Calculated properties

Compound; Symmetry; Method; Result
FeAs2O6; P-31m; HSE; "calculated least direct gap 2.70 eV; density 5.49 g/cm³; energy above competing phases 14 meV/atom"
hexagonal calcium silicide (Ca₉Si₅); P6₃/m, No. 176; HSE; calculated least direct gap 0.68 eV